Q: What does PBEsol give for YGaSiGe (P4/mmm, #123)?
A: The density of states within about 0.2 eV of the Fermi level is 0.396 states/eV per atom.

Q: What does optPBE-vdW give for HfSnSSe3 (Cm, #8)?
A: The density of states within about 0.2 eV of the Fermi level is 0.221 states/eV per atom.

Task: estimate the LDA result for Sr2AgPd3Al4 (P-4m2).
Answer: density of states within about 0.2 eV of the Fermi level 0.573 states/eV per atom

Q: What does rev-vdW-DF2 give for dimolybdenum phosphide (I4/mcm, #140)?
A: The density of states within about 0.2 eV of the Fermi level is 0.759 states/eV per atom.

Q: What does HSE06 give for Ta4VCr5 (P4/mmm, #123)?
A: The density of states within about 0.2 eV of the Fermi level is 0.824 states/eV per atom.

Task: estimate the r2SCAN+rVV10 result for MoMnSe4 (C2/m, #12).
Answer: density of states within about 0.2 eV of the Fermi level 0.511 states/eV per atom, spin polarisation near the Fermi level 11.65 % and largest spin moment on one atom 3.314 μB

Task: estimate the LDA result for TiPdAl (P63/mmc, #194).
Answer: density of states within about 0.2 eV of the Fermi level 0.712 states/eV per atom

Q: What does HSE06 give for MgWMn2B4 (Pmmm, #47)?
A: The density of states within about 0.2 eV of the Fermi level is 0.242 states/eV per atom, the shear modulus (Hill average) is 148.2 GPa, the Young's modulus (Hill average) is 357.2 GPa, the Poisson's ratio (Hill average) is 0.206, the longitudinal speed of sound in a polycrystal is 7.108 km/s and the transverse speed of sound in a polycrystal is 4.327 km/s.

Task: estimate the PBEsol+SOC result for chromium monosulfide (P63/mmc, #194) (using the CrSe cell parameters).
Answer: density of states within about 0.2 eV of the Fermi level 0.764 states/eV per atom, largest spin moment on one atom 3.389 μB and largest orbital moment on one atom, in size 0.022 μB
Measurements on unstrained CrS (monoclinic, C2/c) find an ordered moment of 3.4 μB (for Cr, neutron diffraction).

Task: estimate the HSE06 result for U2PdC2 (I4/mmm).
Answer: density of states within about 0.2 eV of the Fermi level 0.302 states/eV per atom, spin polarisation near the Fermi level 73.03 % and largest spin moment on one atom 1.597 μB

Q: What does HSE06 give for Hf2TiMoN2 (Amm2, #38)?
A: The density of states within about 0.2 eV of the Fermi level is 0.325 states/eV per atom.

Q: What does PBEsol give for VNi3 (P63/mmc, #194)?
A: The density of states within about 0.2 eV of the Fermi level is 0.865 states/eV per atom.

Task: estimate the WC result for Pt2Ni2Ge3Si (Pm, #6).
Answer: density of states within about 0.2 eV of the Fermi level 0.361 states/eV per atom

Q: What does r2SCAN-L give for famatinite Cu3SbS4 (I-42m, #121)?
A: The density of states within about 0.2 eV of the Fermi level is 0.188 states/eV per atom.

Task: estimate the LDA result for V2Mn (I4/mmm, #139).
Answer: density of states within about 0.2 eV of the Fermi level 0.470 states/eV per atom and mean Fermi velocity 5.520 10⁵ m/s

Task: estimate the PBEsol result for Ta2B (I4/mcm) (+3% uniaxial strain along [100]).
Answer: density of states within about 0.2 eV of the Fermi level 0.483 states/eV per atom, energy relative to the unstrained cell 16.39 meV/atom and uniaxial stress, positive in tension 12.66 GPa